DFT results

When Zr3Sc3Ru2Pt4 [I4/mmm] is calculated with HSE06, the volume per atom is 18 Å³/atom.
We ran HSE06 on AuCoS2 [R-3m] and found that its computed band gap Eg is 1.3 eV.
We ran r²SCAN+D4 on ordered HgS0.75Te0.25 [Pmn2_1] and found that its formation energy per atom is -0.2 eV/atom.
We ran PET-OMat-S (machine-learned potential) on Y4Rh4PbSi3 [I4mm] and found that its volume per atom is 20 Å³/atom.
We ran PET-OMat-S (machine-learned potential) on TiPd5P [P4/mmm] and found that its incompressibility is 165 GPa.
When Sc2Se [I4/mmm] is calculated with rMS-RPBEl, the average DOS within approximately ±0.2 eV of the Fermi level is 0.790 states/eV per atom.
We ran GGA-PBEsol on Ti4Cr4CN3 [I4mm] and found that its average DOS within approximately ±0.4 eV of the Fermi level is 0.521 states/eV per atom, its Voigt–Reuss–Hill shear modulus is 165.4 GPa, its Hill-averaged Young's modulus is 412.3 GPa, its highest phonon frequency at q = 0 for the cell used in the calculation is 676.2 cm-1, its TiCrN–TiCrC mixing energy (P4/nmm endmembers as reference) is -3.376 meV atom⁻¹ and its Voigt-Reuss-Hill Poisson ratio ν_VRH is 0.246.
When ordered CdSiP0.5Sb0.5As [C2] (+2% uniaxial strain parallel to [010]) is calculated with LDA, the frequency of the lowest Γ-point optical mode (negative values denote imaginary frequencies) is 47.83 cm-1.